DFT results

Crystal & Space group & Method & ΔE_coh (DMC − DFT) [eV/atom] \\
\hline
MgBe8P6 & P2/m, #10 & diffusion Monte Carlo on cohesion (with LDA's fixed nodes, against r2SCAN) & -0.27 \\
K2[B(OH)3](C4H2O4) & P212121, #19 & diffusion Monte Carlo on cohesion (with LDA's fixed nodes, against r2SCAN) & -0.05 \\